Simulation summary

NaKInGaF6 in F-43m
functional: DFT-HSE06
cell parameter a: 8.406 Å
ρ: 4.033 g/cm3
mean nearest-neighbour distance: 2.158 Å
shortest center-to-vertex distance in the Ga coordination polyhedron: 1.904 Å
maximum distance from Ga to its first-shell neighbors: 1.904 Å

Nowotny–Juza LiMgAs
functional: DFT-r2SCAN
cell parameter a: 6.157 Å
ρ: 3.021 g/cm3
mean nearest-neighbour distance: 2.666 Å
lab value: a = 6.21 Å